c-ZrO2 (110) slab in vacuum (Fm-3m, 7 cation layers), bare, held to its symmetry by r²SCAN on r²SCAN+rVV10 geometries (remark: not checked against measurements) => energy of the parent bulk crystal relative to the bulk monoclinic (P21/c) phase 167.6 meV per cation
low quartz (SiO2), Cu incorporated on the Si sublattice, net spin 3 μB at charge 0 and 2 μB at charge -1 by DD-r²SCAN => ΔQ (0/-1) 3.00 amu^½ Å, maximum displacement of any atom between the q = 0 and q = -1 geometries 0.28 Å
bare W(110), reaction Zr(NMe2)4 → Zr(NMe2)3* + NMe2* (Zr(NMe2)4 = tetrakis(dimethylamido)zirconium) at a full inhibitor layer of (dimethylamino)trimethylsilane (bound by SiMe3(NMe2) → SiC5H14N* + ½ H2; 2.0 per nm²), 1.48 nm² cell by optB88-vdW//r²SCAN+rVV10 (remark: not checked against measurements; other bonds change too; the inhibitors move aside, over an unknown barrier) => transition-state energy relative to the separated reactants 0.79 eV, activation barrier from the adsorbed state 1.70 eV, change in transition-state energy on inhibition, inhibited minus uninhibited, most favourable site on each surface 3.91 eV, final-state energy with products adsorbed, relative to reactants at infinite separation 0.01 eV
freestanding (011)-oriented Hf0.5Zr0.5O2 thin film 8 cation layers thick, cut from the ferroelectric orthorhombic Pca2_1 phase, polar axis c, Hf and Zr in alternate planes, with 1 × (F⁻ added on the positive face and H⁺ added on the negative face) per 37 Å² cell by r²SCAN+rVV10 (remark: not checked against measurements) => cation layer 7 effective coordination number (layers numbered from the +P face) 6.8, cation layer 8 effective coordination number (layers numbered from the +P face) 5.3
appearance of Cl⁺ from gaseous SiHClBr under electron impact (co-products: SiHBr + 2 e⁻) by r²SCAN-D4//ωB97X-D3(BJ) (remark: not checked against measurements) => minimum energy thermochemically required for the reaction at 0 K 16.68 eV
gas-phase ion-pair formation e⁻ + TaF5(thf) → TaF4(thf)⁺ + F⁻ + e⁻, thf: tetrahydrofuran by B2GP-PLYP-D3(BJ)//ωB97X-D3(BJ) (remark: not checked against measurements) => minimum energy thermochemically required for the reaction at 0 K 8.97 eV
BMe3 adsorbed on Si0.5Ge0.5(100)-(2×1), with one H on each dimer atom, coverage 0.82 per nm², intact by r²SCAN+rVV10 (remark: one random arrangement of the alloy) => Q_Bader(adsorbate), net -0.03 e, ΔE_vac on adsorption -0.04 eV
the gas-phase dissociative ionization e⁻ + PH2 → PH + H⁺ + 2 e⁻ by r²SCAN-D4//ωB97X-D3(BJ) (remark: not checked against measurements) => minimum energy thermochemically required for the reaction at 0 K 16.85 eV